Calculations on LaCo$_{2}$B$_{6}$ (space group Immm, orthorhombic) with r2SCAN yield a mean interband ε2 from 800 to 2500 nm of 27.

With r2SCAN, we obtain for ordered W$_{0.2}$Mo$_{0.8}$ (space group C2/m, monoclinic) a mean interband ε2 from 800 to 2500 nm of 20.

With r2SCAN, we obtain for CaIr$_{6}$Ge$_{3}$Si (space group P-6m2, hexagonal) a mean interband ε2 from 800 to 2500 nm of 29.

Calculations on HfZrCu (space group Cmcm) with r2SCAN yield a mean interband ε2 from 800 to 2500 nm of 41.